Computed values

1. monoclinic HfO2 [P21/c, monoclinic], (N_O + S_O) complex, charge 0, spin 1/2, on the O site with 4 Hf at a mean 2.20 Å and the O site with 3 Hf at a mean 2.08 Å, about C1 symmetry, nucleus: O with 4 Hf at 2.14 to 2.25 Å, 2.61 Å from the atom with the most spin: r2SCAN on HSE06 geometries (remark: this charge is never the stable one) quadrupole coupling eQVzz/h of ¹⁷O -0.61 MHz, net spin on the atom (in its Voronoi cell) 0.025 electrons